Calculated properties

With r²SCAN+rVV10, we obtain for HF-dosed hydroxylated m-ZrO2(001), 7.5 bridging OH/nm² before dosing and 3.7 HF/nm² adsorbed (lateral cell area of 1.07 nm²) a mean Bader charge (added H bonded to 1 O) of 0.61 e and a mean H-O bond length (added H bonded to 1 O) of 0.964 Å. With r²SCAN+rVV10, we obtain for initially clean anatase TiO2(001) after adsorption of 7.0 HCl/nm² (lateral cell area of 1.28 nm²) (remark: a rebuilt layer, which a real surface needn't reach; the starting surface has a lower form) a mean Bader charge (added H bonded to 1 O) of 0.64 e and a mean H-O bond length (added H bonded to 1 O) of 0.978 Å.